Formula  Space group  System  Method  Result  lab value
Ag2In2Se3S  Pm  -1% uniaxial strain along [010]  PET-OMat-S (machine-learned potential)  strain energy 0.322 meV atom⁻¹; uniaxial stress (tension positive) -0.368 GPa  -
ZnSe (zinc monoselenide)  P42/mnm  -  OFR2  theoretical min. direct gap 1.672 eV  ZnSe (F-43m): band gap = 2.69 eV (direct)
GaZnNiRu  F-43m  -  HISS  near-Fermi-level density of states (DOS, window half-width ≈ 0.2 eV) 0.258 states/eV per atom; average electron speed at the Fermi level 8.238 10⁵ m/s; shear modulus (VRH average) 99.36 GPa; isotropic Young's modulus in the Voigt–Reuss–Hill (VRH) scheme 256.4 GPa; single-crystal elastic constant C11 304.3 GPa; single-crystal elastic constant C12 153.1 GPa  -
Mo4ZrN4  I4/m  -  r²SCAN  lowest zone-center optical phonon frequency (negative if imaginary) -72.22 cm-1  -